Computed values

According to PBEsol, LiTi3Al4 [P4/mmm] has a theoretical density of 3.45 g/cm³ and an electronic density of states at the Fermi level N(EF) of 0.71 per eV per atom.

At the r2SCAN level, LuScMg₃Cd₃ [Pmm2] shows a theoretical density of 6.01 g/cm³, a decomposition energy (negative if stable) of 6 meV/atom, a crystal binding energy relative to isolated atoms of 2.31 eV atom⁻¹ and an electronic density of states at the Fermi level N(EF) of 0.34 per eV per atom.

At the r2SCAN level, Na₃YF₆ [Pc] shows a theoretical density of 3.27 g/cm³, a decomposition energy (negative if stable) of 54 meV/atom and a crystal binding energy relative to isolated atoms of 4.80 eV atom⁻¹.

At the r2SCAN level, Ni3PbBiS2 [R-3m] shows a theoretical density of 8.64 g/cm³, a crystal binding energy relative to isolated atoms of 3.90 eV atom⁻¹ and an electronic density of states at the Fermi level N(EF) of 0.306 per eV per atom.

According to r2SCAN+rVV10, TiO(SeO₃) [P2₁/c] has a theoretical density of 4.18 g/cm³, a decomposition energy (negative if stable) of 69 meV/atom and a crystal binding energy relative to isolated atoms of 5.20 eV atom⁻¹.

According to r2SCAN, LuPdAl [P-62m] has a theoretical density of 9.03 g/cm³, a decomposition energy (negative if stable) of 17 meV/atom, a crystal binding energy relative to isolated atoms of 4.91 eV atom⁻¹ and an electronic density of states at the Fermi level N(EF) of 0.57 per eV per atom.

At the r2SCAN level, SrGeSb [Cmcm] shows a theoretical density of 5.32 g/cm³, a crystal binding energy relative to isolated atoms of 3.34 eV atom⁻¹ and an electronic density of states at the Fermi level N(EF) of 0.568 per eV per atom.

According to r2SCAN, TiNiGe [Pnma] has a theoretical density of 7.23 g/cm³, a decomposition energy (negative if stable) of 48 meV/atom, a crystal binding energy relative to isolated atoms of 5.11 eV atom⁻¹ and an electronic density of states at the Fermi level N(EF) of 0.12 per eV per atom. As measured, it has a density of 7.11 g/cm³ (NiTiSi type, 293 K, X-ray density, X-ray diffraction).